DFT results

HISS predicts that Pd replacing Zr (PdZr) in baddeleyite (zirconium(IV) oxide) (net spin 1 μB at charge -1 and 0 μB at charge -2, in a metastable form at charge -1) (remark: such values missed their lab check) has an emission width at 0 K (electron capture at charge -1) of 0.55 eV.

DD-r2SCAN gives the complex formed by the Zn vacancy and In replacing Zn (VZn–InZn) in zincite (zinc monoxide) (net spin 2 μB at charge +1 and 1 μB at charge 0) (remark: such values missed their lab check) an emission width at 0 K (electron capture at charge +1) of 0.45 eV.

HSE06 predicts that P on Ga's site in zinc-blende GaP in F-43m (net spin 0 μB at charge +2 and 1 μB at charge +1) (remark: such values missed their lab check) has an emission width at 0 K (electron capture at charge +2) of 0.14 eV and an emission width at 0 K (hole capture at charge +1) of 0.25 eV.

HSE06 predicts that the complex formed by the O vacancy and Si replacing Hf (VO–SiHf) in ordered Hf0.5Zr0.5O2 in Pc, no. 7 (on the O site with 2 Hf + 1 Zr neighbours at a mean 2.11 Å, net spin 0 μB at charge +2 and 1 μB at charge +1) (remark: one charge is never the lowest (negative U); the host also self-traps holes; such values missed their lab check) has an emission width at 0 K (hole capture at charge +1) of 0.51 eV.

r2SCAN predicts that Si on Hf's site next to a vacancy of O in monoclinic HfO2 in P21/c (on the O site with 3 Hf neighbours at a mean 2.08 Å, net spin 1 μB at charge +1 and 0 μB at charge 0, in a metastable form at charge +1) (remark: one charge is never the lowest (negative U); the host also self-traps holes; such values missed their lab check) has an emission width at 0 K (hole capture at charge 0) of 0.55 eV.

HISS predicts that Ni replacing Si (NiSi) in sinoite (disilicon dinitride oxide) (net spin 3 μB at charge -1 and 2 μB at charge -2) (remark: such values missed their lab check) has an emission width at 0 K (electron capture at charge -1) of 0.58 eV and an emission width at 0 K (hole capture at charge -2) of 0.59 eV.

HISS predicts that an interstitial N atom (N_i) in beta-carborundum (net spin 0 μB at charge +1 and 1 μB at charge 0) (remark: the spin is unsure; such values missed their lab check) has an emission width at 0 K (electron capture at charge +1) of 0.53 eV and an emission width at 0 K (hole capture at charge 0) of 0.50 eV.

HISS predicts that the complex formed by the N vacancy and Fe replacing Ga (VN–FeGa) in wurtzite gallium mononitride in P6_3mc, no. 186 (net spin 4 μB at charge 0 and 3 μB at charge -1) (remark: such values missed their lab check) has an emission width at 0 K (hole capture at charge -1) of 0.44 eV.

HISS gives the complex formed by antisite Si on the N sublattice and Mg replacing Si (SiN–MgSi) in beta-trisilicon tetranitride (on the N site with 3 Si neighbours at a mean 1.73 Å, net spin 1 μB at charge 0 and 0 μB at charge -1, in a metastable form at charge -1) (remark: such values missed their lab check) an emission width at 0 K (electron capture at charge 0) of 0.56 eV and an emission width at 0 K (hole capture at charge -1) of 0.57 eV.

HSE06 predicts that C on O's site next to a vacancy of O in alpha-Al2O3 in R-3c (net spin 0 μB at charge 0 and 1 μB at charge -1) (remark: a lower electronic state was found; such values missed their lab check) has an emission width at 0 K (electron capture at charge 0) of 0.71 eV and an emission width at 0 K (hole capture at charge -1) of 0.67 eV.

DD-r2SCAN predicts that Cu replacing Sn (CuSn) in rutile tin(IV) oxide in P4_2/mnm, no. 136 (net spin 4 μB at charge +1 and 3 μB at charge 0, in a metastable form at charge 0) (remark: the spin is unsure; such values missed their lab check) has an emission width at 0 K (electron capture at charge +1) of 0.49 eV.

DD-r2SCAN predicts that Cr replacing Ti (CrTi) in rutile titanium(IV) oxide in P4_2/mnm, no. 136 (net spin 2 μB at charge 0 and 3 μB at charge -1) (remark: depends on the cell's size; such values missed their lab check) has an emission width at 0 K (electron capture at charge 0) of 0.52 eV.

r2SCAN predicts that the Si vacancy (VSi) in zircon (ZrSiO4) (net spin 2 μB at charge 0 and 1 μB at charge -1) (remark: the same atoms are lower as another defect; such values missed their lab check) has an emission width at 0 K (electron capture at charge 0) of 0.63 eV.

r2SCAN gives the complex formed by N replacing O and Li replacing Zn (NO–LiZn) in InGaZnO4 (indium gallium zinc oxide) in P2/m, no. 10 (with its cations ordered, on the O site with 2 Ga + 2 Zn neighbours at a mean 2.03 Å, net spin 1 μB at charge -1 and 0 μB at charge -2) (remark: the pair isn't bound at some charges; one charge would lose its carrier to a band; such values missed their lab check) an emission width at 0 K (hole capture at charge -2) of 0.42 eV.

HISS predicts that antisite In on the P sublattice (InP) in ZB indium monophosphide (net spin 2 μB at charge +2 and 3 μB at charge +1) (remark: the spin is unsure; such values missed their lab check) has an emission width at 0 K (electron capture at charge +2) of 0.22 eV.

DD-r2SCAN gives Fe replacing Zn (FeZn) in zincblende zinc monoselenide (net spin 5 μB at charge +1 and 4 μB at charge 0) (remark: such values missed their lab check) an emission width at 0 K (electron capture at charge +1) of 0.19 eV and an emission width at 0 K (hole capture at charge 0) of 0.18 eV.